DFT results

With ωB97M-V/SMD//B3LYP-D4, we obtain for the aqueous cleavage of the Ge-O bond of Ge(OH)3-OSiH3 (a cluster model of SiGe's oxide) by HF2⁻ with NH4⁺ (3 more waters included explicitly, 1 mol dm⁻³ etchant with its components already associated, proceeds associatively) (remark: this method missed its lab check; the vibrations don't confirm a saddle) an in vacuo electronic energy contribution to the free energy of activation at 25 °C of -57.2 kJ/mol, an implicit-solvent correction to the activation free energy at 25 °C of 11.6 kJ/mol, a zero-point energy contribution to the Gibbs free energy of activation at 25 °C of 15.3 kJ/mol, a thermal correction to ΔH‡ at 25 °C (ZPE not included) of -2.8 kJ/mol and a −TΔ‡S (25 °C) of 61.7 kJ/mol. Calculations on the HF/H$_3$O⁺ pathway for Si–N cleavage of the SiO_xN_y model cluster Si(OSiH$_3$)(NH$_2$)$_2$-NHSiH$_3$ in water (3 more waters included explicitly, 1 mol dm⁻³ etchant with its components already associated, proceeds associatively) with ωB97M-V/SMD//B3LYP-D4 (remark: this method missed its lab check; probably overstates the barrier, as another protonated group would leave first; ωB97M-V's Si-N barriers are far below those from measured etch rates) yield an in vacuo electronic energy contribution to the free energy of activation at 25 °C of 20.1 kJ/mol, an implicit-solvent correction to the activation free energy at 25 °C of 14.9 kJ/mol, a zero-point energy contribution to the Gibbs free energy of activation at 25 °C of -8.1 kJ/mol, a thermal correction to ΔH‡ at 25 °C (ZPE not included) of 3.2 kJ/mol and a −TΔ‡S (25 °C) of -9.7 kJ/mol. With ωB97M-V/SMD//B3LYP-D4, we obtain for the aqueous cleavage of the Si-C bond of Si(CH2SiH3)2(OH)-CH2SiH3 (a cluster model of SiC or SiCO) by F⁻ (3 further explicit waters, etchant at 1 mol/L, associative path) (remark: this method missed its lab check) an in vacuo electronic energy contribution to the free energy of activation at 25 °C of -33.4 kJ/mol, an implicit-solvent correction to the activation free energy at 25 °C of 111.7 kJ/mol, a zero-point energy contribution to the Gibbs free energy of activation at 25 °C of 6.4 kJ/mol, a thermal correction to ΔH‡ at 25 °C (ZPE not included) of -3.1 kJ/mol and a −TΔ‡S (25 °C) of 63.7 kJ/mol. Calculations on Al-As bond breaking by acid hydrolysis (H3O⁺, aqueous) in the AlCl2(H2O)-AsH2 cluster model of AlAs (3 further explicit waters, etchant at 1 mol/L, hydrolysis) with ωB97M-V/SMD//B3LYP-D4 (remark: this method missed its lab check; the metal has fewer neighbors than in many solids, so may react far more easily than its film; the metal may hold too few waters; ωB97M-V's barriers on metals are below measured ones) yield an in vacuo electronic energy contribution to the free energy of activation at 25 °C of -29.9 kJ/mol, an implicit-solvent correction to the activation free energy at 25 °C of 17.5 kJ/mol, a zero-point energy contribution to the Gibbs free energy of activation at 25 °C of -0.8 kJ/mol, a thermal correction to ΔH‡ at 25 °C (ZPE not included) of -4.5 kJ/mol and a −TΔ‡S (25 °C) of 63.0 kJ/mol. Calculations on the aqueous cleavage of the Ge-Ge bond of Ge(OGeH3)3-GeH3 (a cluster model of germanium under its native oxide) by OH⁻ (1 M etchant, 3 more waters treated explicitly, associative channel) with ωB97M-V/SMD//B3LYP-D4 (remark: this method missed its lab check; ωB97M-V's barriers for Ge and SiGe are far above those from measured etch rates) yield an in vacuo electronic energy contribution to the free energy of activation at 25 °C of -62.1 kJ/mol, an implicit-solvent correction to the activation free energy at 25 °C of 76.7 kJ/mol, a zero-point energy contribution to the Gibbs free energy of activation at 25 °C of 0.6 kJ/mol, a thermal correction to ΔH‡ at 25 °C (ZPE not included) of -2.5 kJ/mol and a −TΔ‡S (25 °C) of 62.1 kJ/mol. Calculations on the aqueous cleavage of the Si-O bond of Si(CH3)2(OH)-OSi(OH)3 (a cluster model of a low-k organosilicate) by OH⁻ (3 further explicit waters, etchant at 1 mol/L, associative path) with ωB97M-V/SMD//B3LYP-D4 (remark: this method missed its lab check) yield an in vacuo electronic energy contribution to the free energy of activation at 25 °C of 73.4 kJ/mol, an implicit-solvent correction to the activation free energy at 25 °C of -6.1 kJ/mol, a zero-point energy contribution to the Gibbs free energy of activation at 25 °C of 2.5 kJ/mol, a thermal correction to ΔH‡ at 25 °C (ZPE not included) of -4.2 kJ/mol and a −TΔ‡S (25 °C) of 11.5 kJ/mol. Calculations on the Ge–Si oxidation reaction between HO$_2$⁻ and the GeH(SiH$_3$)F–SiH$_3$ molecular cluster model of SiGe in aqueous solution (3 more waters included explicitly, 1 mol dm⁻³ etchant, oxidation proceeds stepwise) with ωB97M-V/SMD//B3LYP-D4 (remark: this method missed its lab check; ωB97M-V's barriers for Ge and SiGe are far above those from measured etch rates) yield an in vacuo electronic energy contribution to the free energy of activation at 25 °C of 20.6 kJ/mol, an implicit-solvent correction to the activation free energy at 25 °C of 23.3 kJ/mol, a zero-point energy contribution to the Gibbs free energy of activation at 25 °C of -3.7 kJ/mol, a thermal correction to ΔH‡ at 25 °C (ZPE not included) of -2.3 kJ/mol and a −TΔ‡S (25 °C) of 3.3 kJ/mol. Calculations on H$_3$PO$_4$-induced splitting of SiF$_3$-OSi(OSiH$_3$)$_3$ (SiO$_2$ model cluster) at its Si–O bond under aqueous conditions (1 M etchant, 3 more waters treated explicitly, associative channel) with ωB97M-V/SMD//B3LYP-D4 (remark: this method missed its lab check) yield an in vacuo electronic energy contribution to the free energy of activation at 25 °C of -109.6 kJ/mol, an implicit-solvent correction to the activation free energy at 25 °C of 82.3 kJ/mol, a zero-point energy contribution to the Gibbs free energy of activation at 25 °C of 8.6 kJ/mol, a thermal correction to ΔH‡ at 25 °C (ZPE not included) of -3.4 kJ/mol and a −TΔ‡S (25 °C) of 68.9 kJ/mol. With ωB97M-V/SMD//B3LYP-D4, we obtain for Si–Si scission by OH⁻(aq) at SiH-Si in the Si(100) cluster model (dimer backbond, H-terminated Si9 cage) (1 M etchant, 3 more waters treated explicitly, associative channel) (remark: this method missed its lab check) an in vacuo electronic energy contribution to the free energy of activation at 25 °C of -105.7 kJ/mol, an implicit-solvent correction to the activation free energy at 25 °C of 84.5 kJ/mol, a zero-point energy contribution to the Gibbs free energy of activation at 25 °C of 11.8 kJ/mol, a thermal correction to ΔH‡ at 25 °C (ZPE not included) of -2.4 kJ/mol and a −TΔ‡S (25 °C) of 61.1 kJ/mol. With ωB97M-V/SMD//B3LYP-D4, we obtain for aqueous-phase HF attack on a Ge(GeH$_3$)$_3$–H cluster representing germanium with cleavage of the Ge–H bond (with 3 extra water molecules treated explicitly, 1 mol L⁻¹ etchant, direct pathway involving no adduct) (remark: this method missed its lab check; ωB97M-V's barriers for Ge and SiGe are far above those from measured etch rates) an in vacuo electronic energy contribution to the free energy of activation at 25 °C of 188.0 kJ/mol, an implicit-solvent correction to the activation free energy at 25 °C of -79.9 kJ/mol, a zero-point energy contribution to the Gibbs free energy of activation at 25 °C of -7.7 kJ/mol, a thermal correction to ΔH‡ at 25 °C (ZPE not included) of 3.9 kJ/mol and a −TΔ‡S (25 °C) of 44.2 kJ/mol. Calculations on the Si–Sn oxidation reaction between HO$_2$⁻ and the SiF$_3$–SnH$_3$ molecular cluster model of SiGeSn in aqueous solution (3 more waters included explicitly, 1 mol dm⁻³ etchant, oxidation proceeds stepwise) with ωB97M-V/SMD//B3LYP-D4 (remark: this method missed its lab check; B3LYP-D4 and ωB97M-V disagree, so the saddle may be misplaced) yield an in vacuo electronic energy contribution to the free energy of activation at 25 °C of 79.3 kJ/mol, an implicit-solvent correction to the activation free energy at 25 °C of -22.6 kJ/mol, a zero-point energy contribution to the Gibbs free energy of activation at 25 °C of -9.0 kJ/mol, a thermal correction to ΔH‡ at 25 °C (ZPE not included) of 4.7 kJ/mol and a −TΔ‡S (25 °C) of -8.0 kJ/mol. Calculations on the Zn-O cleavage step in wet etching of In, Ga, Zn or Sn oxide (e.g. IGZO or ITO) with aqueous HBr (cluster model Zn(OH)(H$_2$O)$_2$-OZn(OH)(H$_2$O)$_2$) (via initial addition of the incoming ligand to the metal, 1 M etchant as a preformed complex, 3 added explicit waters) with ωB97M-V/SMD//B3LYP-D4 (remark: this method missed its lab check; the metal has fewer neighbors than in many solids, so may react far more easily than its film; the metal may hold too few waters; ωB97M-V's barriers on metals are below measured ones; forms with a further bridge, which can be much lower, were left out) yield an in vacuo electronic energy contribution to the free energy of activation at 25 °C of 30.7 kJ/mol, an implicit-solvent correction to the activation free energy at 25 °C of 11.5 kJ/mol, a zero-point energy contribution to the Gibbs free energy of activation at 25 °C of -5.1 kJ/mol, a thermal correction to ΔH‡ at 25 °C (ZPE not included) of -0.7 kJ/mol and a −TΔ‡S (25 °C) of 0.6 kJ/mol.